Task: estimate the PBEsol result for NaCl-type zirconium monoarsenide.
Answer: thermal pressure coefficient at 300 K (PBEsol) 3.92 MPa/K

Task: estimate the PBEsol result for NaB6 (space group Pm-3m).
Answer: thermal pressure coefficient at 300 K (PBEsol) 1.98 MPa/K

Q: What does PBEsol give for YAlSi (space group P-6m2)?
A: The thermal pressure coefficient at 300 K (PBEsol) is 2.85 MPa/K.

Q: What does PBEsol give for RbErO2 (space group R-3m)?
A: The thermal pressure coefficient at 300 K (PBEsol) is 3.49 MPa/K.